First-principles data

- Ti impurity at the hcp Ru (112̄3)[11̄00] symmetric tilt GB, 1.21 solute atoms per nm²: PBEsol (remark: the same calculation in r2SCAN missed its lab check) E_seg at the most stable site (reference: most stable site in bulk Ru, negative = bound) -0.86 eV